Simulation summary

Mg2RhIn3 in R-3m by r2SCAN+SOC => heat of formation -0.19 eV atom⁻¹
ScNi2Al in P63/mmc by r²SCAN => heat of formation -0.59 eV atom⁻¹
Al6N2PAs3 in P3m1, #156 by r2SCAN+SOC (remark: doubtful: it includes the strain energy of another functional's geometry) => heat of formation -0.59 eV atom⁻¹
GdGaAl3 in I4mm, #107 by r²SCAN => heat of formation -0.36 eV atom⁻¹
Li4BaN2 in I41/amd, #141 by PET-OMAD-S (machine-learned potential) => heat of formation -0.46 eV atom⁻¹
Ag2HgSnS2Se2 in Fmm2, #42 by r2SCAN+D3(BJ) => heat of formation -0.31 eV atom⁻¹
TaP2 in C2/m by PET-OMAD-S (machine-learned potential) => heat of formation -0.78 eV atom⁻¹
Mg2AuAg in Fm-3m, #225 by r2SCAN+SOC => heat of formation -0.44 eV atom⁻¹
Zr2AuAg in I4/mmm by HSE06 => heat of formation -0.20 eV atom⁻¹
V3Si2 in P4/mbm by r²SCAN => heat of formation -0.54 eV atom⁻¹
Y2HfP3 in I4/mmm, #139 by HSE06 => heat of formation -1.67 eV atom⁻¹
antiperovskite Lu3AlC by r²SCAN => heat of formation -0.61 eV atom⁻¹
Hf2GaC in P63/mmc, #194 by r2SCAN-L => heat of formation -0.84 eV atom⁻¹
Rb2Ag2TiSe4 in C222, #21 by AM05 => heat of formation -0.97 eV atom⁻¹
Mg2Zn3SSe4 in R3m by r²SCAN => heat of formation -1.10 eV atom⁻¹
Hf3TaO in Pm-3m, #221 by MACE-MPA-0 (machine-learned potential) => heat of formation -1.05 eV atom⁻¹
Sc2Ge2Se7 in C2/m, #12 by r²SCAN => heat of formation -0.83 eV atom⁻¹
Mg3CdPd6Si2 in R3m, #160 by optB88-vdW (remark: doubtful: it includes the strain energy of another functional's geometry) => heat of formation -0.60 eV atom⁻¹
Sn2HfSiO8 in Cmm2, #35 by PBEsol => heat of formation -2.36 eV atom⁻¹
KGaTe2 in I4/mcm by MS-PBEl (remark: doubtful: it includes the strain energy of another functional's geometry) => heat of formation -0.72 eV atom⁻¹
In2Sc3P3N2 in C2/m, #12 by PET-OMAD-S (machine-learned potential) => heat of formation -0.81 eV atom⁻¹
Cs2LiAlCl6 in Fm-3m, #225 by LDA (remark: doubtful: it includes the strain energy of another functional's geometry) => heat of formation -2.03 eV atom⁻¹
Hg3As2Br2 in P-1, #2 by LDA => heat of formation -0.32 eV atom⁻¹
TaV2MoP4 in Pmm2, #25 by PET-OMat-S (machine-learned potential) => heat of formation -0.79 eV atom⁻¹